{"compound": "lautite (CuAsS)", "system": "(001) slab, 10.9 Å thin film", "method": "DFT (PBEsol)", "work function [eV]": 4.84}
{"compound": "MgScGe2", "space_group": "Amm2", "system": "(010) surface, 8.1 Å film", "method": "DFT (PBEsol)", "work function [eV]": 4.06}
{"compound": "palladosilicide (dipalladium silicide)", "system": "(10-10) slab, 11.2 Å thin film", "method": "DFT (PBEsol)", "work function [eV]": 4.83, "experimental value": "Pd2Si (P-62m): work function 5.1 eV (approximate mid-value of reported values)"}
{"compound": "Ta2NbN3", "space_group": "P-62c", "system": "(10-10) surface, 13.6 Å film", "method": "DFT (PBE)", "work function [eV]": 4.50}